{"compound": "bare (111) face of copper", "system": "reaction [C2H3O2]* + HfCp(OMe)3 → OMe* + [C2H3O2]Hf(C5H5)(OMe)2* (HfCp(OMe)3 = (cyclopentadienyl)trimethoxohafnium) at a full inhibitor layer of acetic acid (bound by AcOH → C2H3O2* + ½ H2; 6.7 per nm²), 10 Pa gas pressure, 1.48 nm² cell", "method": "transition-state theory on r2SCAN+rVV10", "remark": "not checked against measurements; a higher saddle may lie on the way; a surface atom is drawn up, over an unknown barrier; from a constrained structure, not a true saddle; with estimated vibrations", "log10 of the prefactor of the reaction from the adsorbed state in s⁻¹ (250 °C)": 10.5, "log10 of the rate constant of the reaction from the adsorbed state in s⁻¹ (250 °C)": -12.2}
{"compound": "non-crystalline HfO2 with 6.7 surface OH groups per square nanometer", "system": "reaction Hf(NMe2)4 → HfC8H24N4(H)* (in which the surface's O-H bond parts, with what it took from the surface in brackets; Hf(NMe2)4 = tetrakis(dimethylamido)hafnium) at a full inhibitor layer of butanoic acid (bound by nPrCOOH + OH* → C4H7O2* + H2O; 5.0 per nm²), less one molecule per cell,, 10 Pa gas pressure, 1.19 nm² cell", "method": "transition-state theory on r2SCAN+rVV10", "remark": "not checked against measurements; one patch of a glass that a learned potential made; with estimated vibrations", "log10 of the prefactor of the reaction from the adsorbed state in s⁻¹ (250 °C)": 9.9, "log10 of the rate constant of the reaction from the adsorbed state in s⁻¹ (250 °C)": 0.2}